[HSE06-D3(BJ)//r2SCAN+rVV10] hydrogen-passivated silicon (111) surface, reaction BH3(g) + H* → BH2* + H2(g) (exchange with a surface group; the two bonds swap partners) at a surface Si atom, 1.15 nm² supercell (remark: not checked against measurements): ΔE_ads before reaction (negative if bound) = -0.88 eV, reaction energy after desorption of the gaseous product, relative to the separated reactants = 0.01 eV
[rev-vdW-DF2//r2SCAN+rVV10] α-cristobalite SiO2(101) with 4.9 single silanols per nm², reaction O-Ru(EtCp)* + H2O → O-Ru(OH)* + EtCpH (co-reactant's ligand exchange; following O-H* + Ru(EtCp)(dmpd) → O-Ru(EtCp)* + Hdmpd; the grafted Ru is bonded to one O and one OH of the surface; dmpd = 2,4-dimethylpentadienyl), 1.63 nm² cell (remark: not checked against measurements): ΔE_ads before reaction (negative if bound) = -0.87 eV, reaction energy after desorption of the gaseous product, relative to the separated reactants = 3.09 eV, reaction energy for the lowest-energy site found, between separated reactants and separated products = 3.07 eV, reaction energy from separated reactants to adsorbed products, before desorption = -0.19 eV, energy needed to release the adsorbed product into the gas phase = 3.28 eV